DFT results

- surface reaction WO(OH)Cl₂* + H* ⟶ WOCl₂* + H₂O* on the W(110) slab: harmonic transition-state theory on optB88-vdW//rev-vdW-DF2 (remark: the same calculation in rev-vdW-DF2 missed its lab check on barriers; the path's real top is probably higher; only an estimate, as no saddle converged; further bonds break past the saddle) lg(kf/s⁻¹) at 200 °C, site-normalised, unit coverages -1.7, lg(kf/s⁻¹) at 300 °C, site-normalised, unit coverages 0.7, lg(kf/s⁻¹) at 400 °C, site-normalised, unit coverages 2.5, log10 of the reverse rate constant in s⁻¹ at 300 °C, per site at unit coverages 11.6